## NaLi3Be2TeS3 (Cm)
DFT (PBEsol) results
remark: doubtful: the cell and its end members may not have kept one structure
energy of mixing from NaLi3Be2S4 and NaLi3Be2Te4 in the Cm structure: 18.52 meV/atom